Compound	Space group	Functional	Remark	Result
MgLi4SeS2	R-3m, no. 166	HSE06	-	theoretical VBM–CBM gap 4.19 eV
ZnBaB2O5	C2, no. 5	r²SCAN+rVV10	-	magnetization M 0.00 μ_B/atom
Y2CBi	P63/mmc, no. 194	r²SCAN	-	ΔEf -0.73 eV per atom
MgKAs	P4/nmm, no. 129	HSE06	-	theoretical direct band gap 1.98 eV
MgTaO2N	Cc	HSE06	-	theoretical VBM–CBM gap 3.97 eV
AlTa3Zr2	R-3c, no. 167	r²SCAN	-	theoretical density 10.60 g/cm3; E_compound − E_competing phases 109 meV atom⁻¹; cohesion energy 6.57 eV per atom; DOS at EF 0.98 per eV per atom
BaAgHTe	P3m1	HSE06	-	magnetization M 0.00 μ_B/atom
ZrTe	P-6m2	r²SCAN+rVV10	-	theoretical density 7.57 g/cm3; E_compound − E_competing phases -52 meV atom⁻¹; cohesion energy 5.32 eV per atom; DOS at EF 0.12 per eV per atom
orthorhombic SnCsBr3	-	r²SCAN+rVV10, averaged at 300 K	-	average hole effective mass 0.11 m0
PdLi2Sb	F-43m, no. 216	r²SCAN, for the best-conducting or the mean polarisation	-	energy ħω_pl of the lowest plasma resonance (highest-conductivity or mean polarisation) 2.13 eV
MgAg2F4	I4/mmm, no. 139	r²SCAN	-	ΔEf -2.26 eV per atom
NiFeTi2	Fm-3m, no. 225	PBE	-	theoretical density 6.58 g/cm3; E_compound − E_competing phases 52 meV atom⁻¹; cohesion energy 5.42 eV per atom; DOS at EF 1.10 per eV per atom
BaSn3	P63/mmc	r²SCAN+rVV10, from the optical spectrum	-	Drude plasma energy ħω_p 5.32 eV
NbInS2	P-6m2, no. 187	optB86b-vdW	-	magnetization M 0.00 μ_B/atom
Bi2MgLi2	P-3m1, no. 164	r²SCAN+rVV10	-	V/N 23.8 A^3/atom
Lu2W3O12	Pbcn	HSE06	-	theoretical VBM–CBM gap 6.23 eV
RuLaSi	P4/nmm, no. 129	r²SCAN+rVV10	-	magnetization M 0.00 μ_B/atom
Ca3B3H12As	P-43m, no. 215	HSE06	-	theoretical direct band gap 2.36 eV
K2CuAuI4	Fmm2	r²SCAN+rVV10	-	V/N 36.9 A^3/atom
ThCaF6	I213, no. 199	r²SCAN	-	magnetization M 0.00 μ_B/atom
LiAlP2S6	P-31c	r²SCAN+rVV10	-	theoretical VBM–CBM gap 3.06 eV
Zr2GeAsTe2	P-4m2, no. 115	r²SCAN+rVV10	-	theoretical VBM–CBM gap 0.00 eV
SiH	Pnma, no. 62	r²SCAN+D4	or more	hole effective mass in the heaviest direction 50 m0
Au4BaCs	P6/mmm, no. 191	r²SCAN	-	theoretical density 9.46 g/cm3; E_compound − E_competing phases 1 meV atom⁻¹; cohesion energy 3.30 eV per atom; DOS at EF 0.25 per eV per atom